## MgAg$_{2}$K$_{2}$Cl$_{6}$ (R-3m)
r²SCAN+rVV10 shifted to the HSE06 gap results
lowest photon energy with direct absorption coefficient α$_{dir}$ ≥ 1 μm⁻¹: 4.17 eV
calculated excess of the optical onset over the energy gap: 0.06 eV
lowest photon energy with direct absorption coefficient α$_{dir}$ ≥ 10 μm⁻¹: 5.27 eV
optical absorption coefficient for vertical transitions at a wavelength of 589 nm: 0.00 per μm
theoretical maximum power conversion efficiency of a 0.5 μm thick solar cell from direct absorption: 0.0 %